Simulation summary

At the optB88-vdW//rev-vdW-DF2 level, the reaction SiH4* → SiH3* + H* on Si-terminated IrSi(011) (axes b < a < c) precovered with 2.5 CH2CHCH2 per nm² (1.57 nm² cell) (remark: the same calculation in rev-vdW-DF2 missed its lab check on clean surfaces' barriers; any barrier to entering the layer is left out) shows a TS energy vs. gas-phase reactant of -0.15 eV. At the DFT-HSE06 level, Sc on Si's site next to interstitial F in 4H-SiC [P63mc] (4H polytype, charge -1, spin 1/2, on the quasi-cubic site of Si, about C1 symmetry, nucleus: Sc with 1 F at 2.11 Å and 4 C at 2.11 to 2.26 Å, part of the defect, 2.26 Å from the atom with the most spin) (remark: this charge is never the stable one) shows a spin density integrated over the atom's Voronoi cell of 0.095 electrons, a PAW-sphere s spin population of the atom of 0.005 electrons, an integrated p spin density inside the atomic PAW sphere of 0.027 electrons and an integrated d spin density inside the atomic PAW sphere of 0.083 electrons. According to r2SCAN molecular dynamics, one impact of a neutral 15 eV Ar atom on initially clean buckled-dimer Si(100)-p(2×2) with 13.5 F atoms added per nm² (incident along the normal, aimed at a point 0.1 Å from the highest atom, which is F, on a line that passes 0.10 Å from F 1.0 Å above the top and 1.01 Å from Si 0.2 Å below the top, slab at 0 K, depths below the host's highest atom, negative above it) (remark: the total energy wasn't well conserved; one trajectory, not a mean) has a potential energy change at 96.7 fs of 8.99 eV, a potential energy change at 138 fs of 9.96 eV, a potential energy change at 180 fs of 9.13 eV, a potential energy change at 222 fs of 8.94 eV, a potential energy change at 294 fs of 7.34 eV and a potential energy change at 330 fs of 7.02 eV. According to r2SCAN + T-matrix and Boltzmann transport, the Al_Zn defect in sphalerite ZnSe (charge +1, no free-carrier scattering, 1e20 defects/cm³) (remark: this method missed its lab check on dopants that give free carriers; the defect's scattering is probably a little low) has a 300 K lattice thermal conductivity with phonon MFPs boundary-limited to 20 nm of 3.77 W m-1 K-1, a 300 K lattice thermal conductivity with phonon MFPs boundary-limited to 100 nm of 7.36 W m-1 K-1 and a 300 K lattice thermal conductivity with phonon MFPs boundary-limited to 1000 nm of 12.3 W m-1 K-1.